Relaxed structures from a DFT study of these cases:
- Hf in place of one Ni atom 0.1 Å below the Ni/Si-terminated NiSi(010) surface; axes b < a < c
- Hf in place of one Ni atom 1.6 Å below the Ni/Si-terminated NiSi(010) surface; axes b < a < c
- Hf in place of one Ni atom 5.0 Å below the Ni/Si-terminated NiSi(010) surface; axes b < a < c

They can include metastable forms, forms that only their symmetry keeps from distorting, and reference structures, such as a clean host or a free molecule. Many lattices were held, and may come from another functional. Learned potentials proposed many of the starting structures, and made any amorphous part.

A slab (1 Hf, 27 Ni and 28 Si atoms), relaxed in rev-vdW-DF2 with the first 16 atoms held:
56
Lattice="7.6088 0 0 -0.6272 7.5829 0 0 0 23.6" pbc="T T F"
Ni 6.301 1.15 5.5
Ni 0.941 2.583 5.5
Si 3.208 2.787 5.5
Si 6.317 3.427 5.5
Ni 2.183 4.942 5.5
Ni 4.431 6.374 5.5
Si 6.699 6.578 5.5
Si 2.199 7.218 5.5
Si 4.782 0.365 7.181
Si 0.283 1.005 7.181
Ni 2.55 1.209 7.181
Ni 4.799 2.641 7.181
Si 0.664 4.156 7.181
Si 3.774 4.796 7.181
Ni 6.041 5 7.181
Ni 0.681 6.433 7.181
Si 3.195 2.785 8.839
Si 6.325 3.414 8.836
Si 6.69 6.588 8.84
Si 2.201 7.206 8.839
Ni 6.294 1.142 8.871
Ni 0.931 2.571 8.874
Ni 2.169 4.929 8.867
Ni 4.422 6.364 8.879
Si 4.765 0.377 10.52
Si 0.288 0.997 10.539
Ni 2.555 1.209 10.525
Ni 4.801 2.647 10.524
Si 0.651 4.15 10.541
Si 3.764 4.753 10.518
Ni 6.05 4.996 10.509
Ni 0.679 6.439 10.52
Ni 4.435 6.333 12.112
Ni 6.316 1.151 12.205
Ni 0.918 2.574 12.228
Si 3.189 2.771 12.224
Si 6.311 3.429 12.21
Ni 2.165 4.933 12.189
Si 6.72 6.61 12.216
Si 2.168 7.215 12.222
Si 4.751 0.3 13.725
Si 3.791 4.71 13.847
Ni 6.045 5.052 13.823
Ni 2.542 1.196 13.924
Ni 4.814 2.601 13.873
Si 0.652 4.215 13.874
Ni 0.674 6.494 13.951
Si 0.184 1.028 14.052
Ni 0.915 2.642 15.43
Ni 2.211 4.876 15.419
Ni 4.391 6.31 15.378
Si 6.446 3.707 15.62
Si 6.631 6.623 15.605
Si 2.324 7.191 15.575
Si 3.264 2.776 15.716
Hf 5.631 1.252 16.016

A slab (1 Hf, 27 Ni and 28 Si atoms), relaxed in rev-vdW-DF2 with the first 16 atoms held:
56
Lattice="7.6088 0 0 -0.6272 7.5829 0 0 0 23.6" pbc="T T F"
Ni 6.301 1.15 5.5
Ni 0.941 2.583 5.5
Si 3.208 2.787 5.5
Si 6.317 3.427 5.5
Ni 2.183 4.942 5.5
Ni 4.431 6.374 5.5
Si 6.699 6.578 5.5
Si 2.199 7.218 5.5
Si 4.782 0.365 7.181
Si 0.283 1.005 7.181
Ni 2.55 1.209 7.181
Ni 4.799 2.641 7.181
Si 0.664 4.156 7.181
Si 3.774 4.796 7.181
Ni 6.041 5 7.181
Ni 0.681 6.433 7.181
Si 3.203 2.787 8.85
Si 6.317 3.408 8.836
Si 6.689 6.589 8.835
Si 2.207 7.206 8.833
Ni 6.289 1.138 8.871
Ni 0.93 2.567 8.875
Ni 2.174 4.935 8.858
Ni 4.422 6.371 8.877
Si 4.789 0.38 10.55
Si 0.266 0.968 10.541
Ni 2.548 1.191 10.513
Ni 4.808 2.653 10.544
Si 0.643 4.163 10.511
Si 3.775 4.783 10.518
Ni 6.053 5.005 10.503
Ni 0.675 6.44 10.518
Ni 0.92 2.556 12.145
Si 3.155 2.82 12.147
Si 6.324 3.459 12.23
Ni 2.166 4.952 12.181
Ni 4.44 6.341 12.165
Si 6.7 6.542 12.25
Si 2.175 7.214 12.222
Ni 6.334 1.149 12.254
Ni 4.761 2.648 13.737
Si 4.74 0.359 13.766
Ni 2.559 1.245 13.846
Si 0.682 4.139 13.789
Si 3.788 4.755 13.899
Ni 0.669 6.435 13.917
Si 0.313 0.996 13.998
Ni 6.086 4.96 13.995
Ni 1.077 2.638 15.426
Ni 4.333 6.425 15.379
Ni 2.133 4.944 15.467
Si 2.266 7.282 15.532
Si 6.557 6.728 15.605
Hf 5.998 1.712 15.735
Si 3.385 2.847 15.665
Si -0.23 4.383 16.09

A slab (1 Hf, 27 Ni and 28 Si atoms), relaxed in rev-vdW-DF2 with the first 16 atoms held:
56
Lattice="7.6088 0 0 -0.6272 7.5829 0 0 0 23.6" pbc="T T F"
Ni 6.301 1.15 5.5
Ni 0.941 2.583 5.5
Si 3.208 2.787 5.5
Si 6.317 3.427 5.5
Ni 2.183 4.942 5.5
Ni 4.431 6.374 5.5
Si 6.699 6.578 5.5
Si 2.199 7.218 5.5
Si 4.782 0.365 7.181
Si 0.283 1.005 7.181
Ni 2.55 1.209 7.181
Ni 4.799 2.641 7.181
Si 0.664 4.156 7.181
Si 3.774 4.796 7.181
Ni 6.041 5 7.181
Ni 0.681 6.433 7.181
Si 3.184 2.782 8.83
Si 6.326 3.423 8.838
Si 6.7 6.588 8.848
Si 2.198 7.207 8.845
Ni 6.294 1.14 8.873
Ni 0.926 2.573 8.878
Ni 2.17 4.93 8.869
Ni 4.423 6.364 8.875
Si 4.738 0.357 10.525
Si 0.286 0.986 10.538
Ni 4.796 2.637 10.483
Si 0.644 4.176 10.536
Si 3.756 4.767 10.532
Ni 6.037 5.02 10.505
Ni 2.554 1.189 10.551
Ni 0.699 6.457 10.553
Si 6.324 3.415 12.146
Ni 6.262 1.131 12.156
Ni 0.93 2.587 12.179
Si 3.231 2.753 12.161
Ni 2.16 4.95 12.217
Ni 4.417 6.347 12.157
Si 6.704 6.609 12.218
Si 2.18 7.274 12.376
Si 3.795 4.691 13.792
Ni 6.072 5.011 13.784
Si 4.835 0.212 13.939
Si 0.08 1.096 13.95
Ni 4.905 2.674 13.88
Si 0.595 4.116 13.891
Ni 0.617 6.473 13.998
Hf 2.577 1.645 14.53
Ni 2.162 4.713 15.385
Ni 6.086 1.156 15.536
Ni 0.479 2.721 15.629
Ni 4.474 5.86 15.613
Si 6.567 6.717 15.556
Si 2.401 6.921 15.647
Si 6.116 3.742 15.788
Si 3.819 3.401 16.175

A slab (1 Hf, 27 Ni and 28 Si atoms), relaxed in rev-vdW-DF2 with the first 16 atoms held:
56
Lattice="7.6088 0 0 -0.6272 7.5829 0 0 0 23.6" pbc="T T F"
Ni 6.301 1.15 5.5
Ni 0.941 2.583 5.5
Si 3.208 2.787 5.5
Si 6.317 3.427 5.5
Ni 2.183 4.942 5.5
Ni 4.431 6.374 5.5
Si 6.699 6.578 5.5
Si 2.199 7.218 5.5
Si 4.782 0.365 7.181
Si 0.283 1.005 7.181
Ni 2.55 1.209 7.181
Ni 4.799 2.641 7.181
Si 0.664 4.156 7.181
Si 3.774 4.796 7.181
Ni 6.041 5 7.181
Ni 0.681 6.433 7.181
Si 3.188 2.785 8.835
Si 6.319 3.412 8.842
Si 6.694 6.577 8.844
Si 2.194 7.217 8.846
Ni 6.297 1.142 8.878
Ni 0.933 2.579 8.867
Ni 2.168 4.929 8.867
Ni 4.417 6.362 8.88
Si 4.718 0.39 10.483
Si 0.345 0.989 10.498
Ni 4.761 2.655 10.533
Si 3.737 4.749 10.535
Ni 6.031 4.985 10.495
Ni 0.712 6.441 10.518
Ni 2.568 1.233 10.572
Si 0.636 4.149 10.553
Ni 6.322 1.153 12.04
Ni 4.436 6.374 12.056
Si 6.279 3.39 12.192
Ni 2.129 4.972 12.196
Si 6.695 6.571 12.152
Ni 0.911 2.598 12.273
Si 3.173 2.726 12.334
Si 2.163 7.27 12.328
Si 4.958 0.423 13.695
Ni 6.05 4.973 13.732
Si 3.789 4.924 13.753
Si 0.115 1.034 13.912
Ni 0.507 6.502 13.916
Si 0.684 4.243 13.995
Ni 4.644 2.768 14.08
Hf 2.672 0.865 14.809
Ni 2.302 5.533 15.315
Ni 6.101 1.096 15.517
Ni 0.824 2.627 15.493
Si 6.386 6.538 15.499
Si 6.342 3.419 15.652
Si 2.982 3.369 15.824
Ni 4.687 4.912 15.879
Si 3.913 7.033 16.129

A slab (1 Hf, 27 Ni and 28 Si atoms), relaxed in rev-vdW-DF2 with the first 16 atoms held:
56
Lattice="7.6088 0 0 -0.6272 7.5829 0 0 0 23.6" pbc="T T F"
Ni 6.301 1.15 5.5
Ni 0.941 2.583 5.5
Si 3.208 2.787 5.5
Si 6.317 3.427 5.5
Ni 2.183 4.942 5.5
Ni 4.431 6.374 5.5
Si 6.699 6.578 5.5
Si 2.199 7.218 5.5
Si 4.782 0.365 7.181
Si 0.283 1.005 7.181
Ni 2.55 1.209 7.181
Ni 4.799 2.641 7.181
Si 0.664 4.156 7.181
Si 3.774 4.796 7.181
Ni 6.041 5 7.181
Ni 0.681 6.433 7.181
Si 3.168 2.78 8.823
Si 6.325 3.395 8.813
Ni 4.452 6.37 8.822
Si 6.725 6.63 8.835
Si 2.237 7.165 8.805
Ni 6.304 1.138 8.887
Ni 0.909 2.565 8.919
Ni 2.144 4.903 8.89
Ni 6.029 5.046 10.381
Si 4.82 0.332 10.543
Ni 2.587 1.143 10.467
Ni 4.749 2.608 10.506
Si 3.807 4.781 10.462
Ni 0.695 6.432 10.528
Si 0.318 1.036 10.605
Si 0.608 4.098 10.648
Si 6.147 3.484 12.06
Ni 2.232 4.962 12.063
Si 3.061 2.682 12.153
Ni 4.445 6.344 12.185
Si 6.708 6.482 12.217
Si 2.187 7.226 12.241
Ni 6.395 1.121 12.279
Hf 0.718 3.437 13.505
Ni 4.82 2.582 13.727
Si 3.732 4.681 13.771
Si 4.789 0.307 13.892
Ni 0.684 6.23 13.861
Si 0.411 0.776 13.974
Ni 2.612 1.212 13.984
Ni 6.049 4.882 13.956
Ni 6.343 1.179 15.324
Ni 2.167 4.832 15.439
Ni 4.335 6.189 15.355
Si 3.282 2.885 15.545
Si 2.283 7.1 15.518
Si 6.51 6.676 15.587
Ni 0.991 2.502 15.749
Si 5.755 3.299 15.779
Si 0.025 4.728 16.026

A slab (1 Hf, 27 Ni and 28 Si atoms), relaxed in rev-vdW-DF2 with the first 16 atoms held:
56
Lattice="7.6088 0 0 -0.6272 7.5829 0 0 0 23.6" pbc="T T F"
Ni 6.301 1.15 5.5
Ni 0.941 2.583 5.5
Si 3.208 2.787 5.5
Si 6.317 3.427 5.5
Ni 2.183 4.942 5.5
Ni 4.431 6.374 5.5
Si 6.699 6.578 5.5
Si 2.199 7.218 5.5
Si 4.782 0.365 7.181
Si 0.283 1.005 7.181
Ni 2.55 1.209 7.181
Ni 4.799 2.641 7.181
Si 0.664 4.156 7.181
Si 3.774 4.796 7.181
Ni 6.041 5 7.181
Ni 0.681 6.433 7.181
Ni 6.277 1.154 8.84
Si 3.178 2.778 8.836
Ni 0.93 2.584 8.897
Si 6.355 3.46 8.85
Ni 2.165 4.918 8.873
Ni 4.431 6.349 8.855
Si 6.703 6.562 8.85
Si 2.189 7.195 8.854
Si 0.257 0.936 10.43
Ni 4.831 2.668 10.414
Si 4.692 0.362 10.469
Si 3.816 4.789 10.509
Ni 2.524 1.161 10.576
Ni 6.089 5.059 10.576
Ni 0.693 6.417 10.561
Si 0.697 4.098 10.667
Ni 6.177 1.149 12.041
Si 3.322 2.846 12.1
Si 6.365 3.415 12.169
Ni 2.264 4.959 12.205
Ni 4.405 6.401 12.181
Si 6.713 6.727 12.294
Si 2.156 7.27 12.435
Hf 1 1.9 12.855
Ni 4.807 2.711 13.788
Si 0.714 4.376 13.838
Ni 6.083 5.028 13.801
Si 5.023 0.384 13.851
Si 3.826 4.904 14.013
Ni 0.523 6.706 14.094
Ni 2.883 0.963 14.512
Si 7.529 0.757 15.375
Ni 1.045 2.659 15.381
Si 6.422 3.195 15.418
Ni 5.452 6.682 15.488
Si 3.298 2.939 15.642
Ni 2.114 4.987 15.586
Ni 5.07 1.405 15.9
Si 3.186 6.933 15.899
Si -0.229 5.389 16.012

A slab (1 Hf, 27 Ni and 28 Si atoms), relaxed in rev-vdW-DF2 with the first 16 atoms held:
56
Lattice="7.6088 0 0 -0.6272 7.5829 0 0 0 23.6" pbc="T T F"
Ni 6.301 1.15 5.5
Ni 0.941 2.583 5.5
Si 3.208 2.787 5.5
Si 6.317 3.427 5.5
Ni 2.183 4.942 5.5
Ni 4.431 6.374 5.5
Si 6.699 6.578 5.5
Si 2.199 7.218 5.5
Si 4.782 0.365 7.181
Si 0.283 1.005 7.181
Ni 2.55 1.209 7.181
Ni 4.799 2.641 7.181
Si 0.664 4.156 7.181
Si 3.774 4.796 7.181
Ni 6.041 5 7.181
Ni 0.681 6.433 7.181
Si 3.23 2.913 8.703
Ni 6.221 1.127 8.85
Ni 0.869 2.606 8.851
Si 6.292 3.424 8.862
Ni 2.148 4.932 8.923
Ni 4.441 6.303 8.892
Si 6.693 6.55 8.862
Si 2.222 7.171 8.872
Si 4.83 0.273 10.621
Si -0.022 0.943 10.614
Ni 4.804 2.661 10.633
Si 0.649 4.109 10.633
Si 3.756 4.77 10.617
Ni 6.055 4.952 10.624
Ni 0.604 6.433 10.615
Hf 2.454 1.48 10.681
Ni 2.173 4.886 12.332
Si 2.239 7.104 12.348
Ni 6.213 1.137 12.392
Ni 0.869 2.629 12.421
Si 6.276 3.437 12.411
Ni 4.451 6.284 12.354
Si 6.694 6.539 12.371
Si 3.338 2.929 12.611
Ni 2.56 1.172 13.903
Si 0.274 0.977 14.024
Si 4.789 0.358 14.087
Si 0.653 4.179 14.084
Si 3.787 4.843 14.135
Ni 6.054 5.009 14.117
Ni 0.663 6.434 14.057
Ni 4.858 2.656 14.223
Ni 6.326 1.114 15.641
Ni 0.94 2.512 15.572
Ni 2.147 4.915 15.64
Si 3.148 2.8 15.721
Ni 4.399 6.392 15.673
Si 2.234 7.231 15.674
Si 6.467 3.415 15.775
Si 6.683 6.643 15.751
